{"formula": "(10-11) hexagonal palladium silicide surface", "sg": "P-62m, No. 189", "case": "outer planes as cut: PdSi/Si/Pd/Pd at depths of 0.0/0.5/0.7/1.2 Å", "xc": "rev-vdW-DF2", "remark": "not checked against measurements", "workfunction [eV]": 4.9, "observed": "Pd2Si (P-62m): work function 5.1 eV"}
{"formula": "cyclo[C(CH2CH3)CCHCHCH]* on Ru(10-15)", "xc": "r²SCAN+rVV10//rev-vdW-DF2", "remark": "the same calculation in rev-vdW-DF2 missed its lab check", "energy of formation from CH4(g) and H2(g) [eV]": 5.24}
{"formula": "the Ir vacancy on fcc Ir(331)", "case": "in a larger cell of 180 sites, ideal cut", "xc": "DFT (PBEsol)", "remark": "not checked against measurements", "formation energy with respect to the bulk [eV]": 0.84}
{"formula": "YI2⁺ + OH⁻ channel in the electron-impact ion-pair dissociation of gas-phase YI2(OH)", "xc": "PBE0-D3(BJ)//ωB97X-D3(BJ)", "remark": "not checked against measurements", "thermochemical threshold at 0 K [eV]": 10.31}
{"formula": "gas-phase reaction InMe2(OiPr) + HF → InMeF(OiPr) + CH4", "xc": "transition-state theory on r²SCAN-D4//PBE0-D3(BJ)", "remark": "not checked against measurements; the barrier from the reactants' complex may be much higher", "log10 of the pseudo-first-order rate constant in s⁻¹ at 100 Pa of co-reactant and 200 °C": 2.0, "log10 of the pseudo-first-order rate constant in s⁻¹ at 100 Pa of co-reactant and 300 °C": 2.1, "log10 of the pseudo-first-order rate constant in s⁻¹ at 100 Pa of co-reactant and 400 °C": 2.1}
{"formula": "SiClF3 on Si-terminated RhSi(011) (MnP prototype, axes b < a < c)", "xc": "detailed balance with unit sticking on optB88-vdW//rev-vdW-DF2", "remark": "the same calculation in rev-vdW-DF2 missed its lab check on binding energies", "log10 of the desorption rate constant in s⁻¹ at 200 °C": 12.0, "log10 of the desorption rate constant in s⁻¹ at 300 °C": 12.5, "log10 of the desorption rate constant in s⁻¹ at 400 °C": 12.8}
{"formula": "conversion of adsorbed Hf(NH2)I4 to adsorbed Hf(HI)(NH)I3 on the Hf/N-terminated HfN(100) surface", "xc": "rev-vdW-DF2", "remark": "this method puts whole depositions too far uphill; the program warned about an electronic state", "energy of reaction with all species adsorbed separately [eV]": 1.41}
{"formula": "HCl-mediated Ga–N bond scission in aqueous [Ga(OH)3–NH2]⁻ (cluster model for GaN in alkaline media)", "case": "via initial addition of the incoming ligand to the metal, 1 M etchant as a preformed complex, 3 added explicit waters", "xc": "r²SCAN-D4/SMD//B3LYP-D4", "remark": "this method missed its lab check; includes the metal's uptake of water; the metal may hold too few waters", "G_rel of the reactant complex (RC) at 25 °C, with the infinitely separated reactants set to zero [kJ mol⁻¹]": -104.1, "free energy of the Ga–Cl bond-forming transition state TS1 relative to the isolated reactants at 25 °C [kJ mol⁻¹]": -97.6, "Gibbs free energy of the intermediate (bond intact, new non-water ligand on the metal) relative to the separated reactants at 25 °C [kJ mol⁻¹]": -103.9, "Gibbs free energy change ΔG on going from the separated reactants to the second TS (Ga–N scission) at 25 °C [kJ mol⁻¹]": -72.9, "product-complex free energy at 25 °C, referenced to the free reactants [kJ mol⁻¹]": -90.5}
{"formula": "gaseous InF3(thf)", "case": "name: trifluoro(tetrahydrofuran)indium", "xc": "ωB97M-V//ωB97X-D3(BJ)", "O 2p character of the vertically ionized orbital [%]": 58, "H 1s character of the vertically ionized orbital [%]": 21, "C 2p character of the vertically ionized orbital [%]": 15, "RMS radius of the orbital vacated by vertical ionization [Å]": 1.6}
{"formula": "sinoite (disilicon dinitride oxide)", "case": "B on the Si site next to a N monovacancy (B(Si)–V(N)), charge -1, spin 1/2, about C1 symmetry, nucleus: Si with 1 O at 1.64 Å and 3 N at 1.71 to 1.75 Å, 4.84 Å from the atom with the most spin", "xc": "HSE06 hybrid DFT", "remark": "this charge is never the stable one; the isotropic part lacks core polarization", "²⁹Si A-tensor principal component of least magnitude [MHz]": -23.6, "middle principal silicon-29 HFC value by magnitude [MHz]": -23.8, "²⁹Si A-tensor eigenvalue of greatest magnitude [MHz]": -28.8}
{"formula": "V_O defect in the interface region of a-HfO2 on a-Al2O3", "case": "mixed Al/Hf coordination (1 Al, 3 Hf), 0.5 Å inside a-HfO2 from interface 2, E_F at the top of the a-HfO2 valence band, μ set by molecular O2", "xc": "HSE06 hybrid DFT", "remark": "one site in one model; not checked against measurements", "E_f (q = +1) [eV]": 2.60, "E_f (q = 0) [eV]": 5.97, "E_f (q = -1) [eV]": 10.79}
{"formula": "tetragonal P42/nmc Hf0.5Zr0.5O2 with Ce substituting 6.25% of the cations", "case": "Hf15Zr15Ce2O64 SQS supercell, one configuration, matched to the polar phase's (111) plane at -2% biaxial strain, own lowest-energy orientation", "xc": "r2SCAN meta-GGA", "remark": "the same calculation in r2SCAN+rVV10 missed its lab check; the tetragonal cell is distorted, and is tetragonal only on average", "energy above the polar Pca2_1 film [meV per formula unit]": 8.2}
{"formula": "Si dangling bond with one back bond each to Ge, O and Si near the SiO2/Si0.5Ge0.5(001) interface (Si0.5Ge0.5 strained to Si)", "case": "d_int = 0.7 Å (in Si0.5Ge0.5, from interface #2)", "xc": "HSE06 hybrid DFT", "remark": "one site in one model; this method failed its lab check on Si and SiC", "energy of the +1/0 transition level relative to the valence-band edge of Si0.5Ge0.5 [eV]": 0.11, "(+1/0) charge transition level below the CBM of Si0.5Ge0.5 [eV]": 0.63, "Fermi level above the amorphous SiO2 VBM at which charge states +1 and 0 have equal formation energy [eV]": 4.79, "energy from the +1/0 transition level up to the amorphous SiO2 CBM [eV]": 2.68}
{"formula": "a-SiO2 with 4.1 surface OH sites per nm²", "case": "band of the twist of SiH2 bonded to I and O (one mode per cell) at the reacting site after the step O-H* + SiH2I2 → O-SiH2I* + HI, 1.5 nm² supercell", "xc": "rev-vdW-DF2", "remark": "such values missed their lab check in r2SCAN+rVV10; one small patch, and a learned potential made the glass; the product may have lower forms", "harmonic vibrational wavenumber ν̃ [cm^-1]": 712}
{"formula": "an O dangling bond (backed by two Al) near the interface of amorphous Al2O3 on monolayer MoS2", "case": "1.7 Å into the amorphous Al2O3 from interface 1", "xc": "HSE06+D3(BJ)", "remark": "one site in one model", "integrated spin density in charge state -1 [μB]": 0.00, "length of the shortest bond formed by the O atom, with Al, charge state -1 [Å]": 1.704, "intrinsic atomic orbital charge, O atom, q = -1 [e]": -0.97}
{"formula": "freestanding corundum-type Ga2O3 (α phase, R-3c) nanosheet with (10-10) faces and a thickness of 7 cation layers", "case": "indices in the a, b, c = 5.0, 5.0, 13.4 Å setting, adsorbate-free", "xc": "r²SCAN+rVV10", "remark": "not checked against measurements; the k-mesh can miss a band edge", "depth of the bulk conduction band minimum below the mean vacuum level of the two faces [eV]": 4.46}
{"formula": "the gas-phase dissociation TiCl3(OPh)⁺ → TiCl3 + OPh⁺", "xc": "ωB97M-V//ωB97X-D3(BJ)", "remark": "not checked against measurements", "dissociation energy at 0 K [eV]": 3.05}
{"formula": "amorphous In-Ga-Zn-O (In:Ga:Zn = 1:4:1)", "case": "O atom (bonded to 3 Ga at 1.83 to 2.16 Å), pristine structure from quench run 1", "xc": "r2SCAN meta-GGA", "remark": "such values missed their lab check; a learned potential made the glass", "¹⁷O NMR quadrupolar coupling parameter C_Q [MHz]": -4.54, "electric-field-gradient (EFG) asymmetry η": 0.66}
{"formula": "CH2C(CH2)NH2(a) → CH2C(CH2)NH(a) + H(a) on the Al-terminated (001) face of θ-CuAl2", "xc": "harmonic transition-state theory on RPBE//rev-vdW-DF2", "log10 of the rate constant of the forward reaction in s⁻¹ at 200 °C": 1.4, "log10 of the rate constant of the forward reaction in s⁻¹ at 300 °C": 3.3, "log10 of the rate constant of the forward reaction in s⁻¹ at 400 °C": 4.6}
{"formula": "reaction cyclo[CH(SiH2)CHCHCHCH]* → (Cp)* + SiH2* on CoSi(100)", "xc": "non-spin-polarized r²SCAN+rVV10//rev-vdW-DF2", "remark": "the same calculation in rev-vdW-DF2 missed its lab check; these minima needn't be the lowest", "forward barrier height from the neighbouring reactant-side minimum to the transition state [eV]": 0.568, "E_a,rev from the local minimum directly following the TS [eV]": 0.237}
{"formula": "a-GaZnO (Ga:Zn = 5:1)", "case": "Ga atom (bonded to 4 O; 2.95 Å from the defect) at an O vacancy holding one H (charge +1; as H on metal; the missing O was bonded to 2 Ga and 1 Zn; nearest metals Ga at 1.9 Å, Ga at 2.0 Å, Ga at 3.2 Å, Ga at 3.3 Å and Zn at 3.5 Å)", "xc": "LAK on r²SCAN geometries", "remark": "such values missed their lab check; a learned potential made the glass", "⁷¹Ga quadrupole coupling C_Q (eQV_zz/h) [MHz]": -10.3}
{"formula": "tetragonal La3Nb2N6", "sg": "I4/mmm, No. 139", "case": "at the r2SCAN equilibrium geometry", "xc": "HSE06 + Boltzmann transport with a constant mean free path", "remark": "the same calculation in r2SCAN missed its lab check; so anisotropic that a polycrystal's value can lie far from the mean; numerically unsure, as it hardly conducts in one direction", "ordinary Hall coefficient for B ∥ a and ω_cτ ≪ 1 at 295 K (R_H < 0 for electrons) [×10⁻¹⁰ m³/C]": -6.15, "R_H (ordinary, B → 0, B ∥ c, T = 295 K, negative if electron-like) [×10⁻¹⁰ m³/C]": -11.5, "ordinary ⟨R_H⟩ (295 K, B → 0, orientation average) [×10⁻¹⁰ m³/C]": -7.92}
{"formula": "uncovered (110) face of molybdenum", "case": "Zn atom (in C2H5Zn; bonded to C, and to 3 Mo of the surface) of the adsorbed product of the step ZnEt2 → ZnEt* + Et*, coverage 0.89 × 10¹⁴ cm⁻²", "xc": "r²SCAN+rVV10", "remark": "the product may have lower forms", "Zn–C bond length [Å]": 1.97, "d_min(Zn_ads–Mo_surf) [Å]": 2.72, "longest Zn–Mo(surf) bond length [Å]": 2.81, "height along the surface normal, measured from the adsorbate-free slab's topmost heavy atom [Å]": 2.2}
{"formula": "gaseous OsOCl2⁺", "case": "doublet, cation of: dichlorooxoosmium", "xc": "ωB97X-D3(BJ)", "internuclear separation R(Os–O) [Å]": 1.618, "osmium–chlorine distance (centre to ligand) [Å]": 2.130, "bond angle ∠(Cl–Os–Cl) [deg]": 118, "angle Cl-Os-O [deg]": 121}
{"formula": "Ti in place of one Si atom 3.0 Å below the Si-terminated NiSi2(111) surface", "xc": "RPBE on rescaled rev-vdW-DF2 geometries", "remark": "the same calculation in rev-vdW-DF2 missed its lab check on pure metals", "formation energy of substitutional Ti on the Si site (referenced to the elemental solids) [eV]": -0.72, "energy change on moving the impurity to this site from an equivalent site 4.6 Å below the surface [eV]": -0.21}
{"formula": "amorphous Al2O3 with 7.2 OH per nm²", "case": "surface O atom (bonded to H and Al, and to Si of the adsorbate; 0.1 Å below the adsorbate-free surface's top heavy atom) beside intact adsorbed Si2Cl6, coverage 0.90 per nm²", "xc": "r²SCAN on r²SCAN+rVV10 geometries", "remark": "one small patch, and a learned potential made the glass; the surface is metastable, as it has a lower form; a bond of the surface opens", "O Bader charge (ground state) [e]": -1.50, "Bader charge of O with the core hole (hole charge included) [e]": -1.11}
{"formula": "self-adatom on bcc W(111)", "case": "ideal bulk termination", "xc": "DFT (PBEsol)", "remark": "the same calculation in r2SCAN missed its lab check; this ideal face wouldn't be stable in equilibrium", "migration energy [eV]": 2.61, "activation energy of diffusion, formation plus migration [eV]": 2.80}
{"formula": "pair of neutral Hg and Tl atoms in vacuum", "case": "spin treatment: unrestricted, state: lowest found", "xc": "scalar-relativistic r²SCAN", "S² expectation value at an internuclear distance of 2.8 Å": 0.75}
{"formula": "gallium(III) arsenide", "case": "As monovacancy (V(As)), charge +2, spin 1/2, about C3v symmetry, nucleus: Ga with 4 As at 2.45 to 2.49 Å, 3.84 Å from the atom with the most spin, mean of 6 alike", "xc": "r²SCAN on HSE06 geometries", "remark": "this charge is never the stable one", "net spin within the atom's Voronoi cell [electrons]": 0.007}
{"formula": "baddeleyite-type hafnia", "case": "F on the O site next to an interstitial N atom (F(O)–N(i)), charge +1, spin 1/2, on the O site with 3 Hf at a mean 2.08 Å, about C1 symmetry, nucleus: Hf with 6 O at 2.11 to 2.21 Å, 1 N at 2.20 Å and 1 F at 2.26 Å, 2.2 Å from the atom with the most spin", "xc": "DD-PBE0 on HSE06 geometries", "remark": "this charge is never the stable one; the isotropic part lacks core polarization", "A_iso(¹⁷⁷Hf) [MHz]": -12.6, "¹⁷⁷Hf dipolar HFC A_dip (A∥ = A_iso + 2A_dip) [MHz]": 0.59}
{"formula": "gaseous PtOCl", "case": "name: chlorooxoplatinum", "xc": "B2GP-PLYP-D3(BJ)//ωB97X-D3(BJ)", "remark": "a ground state's spin is unsure", "E_elec(S = 3/2) − E_elec(S = 1/2) [eV]": 0.04}
{"formula": "transition structure for gas-phase silyl-group transfer between AlF3 and SiH4 to form Al(SiH3)F2 and HF", "case": "reaction path with spin multiplicity 1", "xc": "ωB97X-D3(BJ)", "distance between the Al and F atoms of the bond being broken [Å]": 1.86, "MBO(Al–F) for the breaking bond": 0.56, "distance between the H and Si atoms of the bond being broken [Å]": 2.05, "MBO(H–Si) for the breaking bond": 0.27, "interatomic distance R(Al-Si) of the incipient bond [Å]": 2.54, "Al–Si Mayer bond order (forming bond)": 0.68}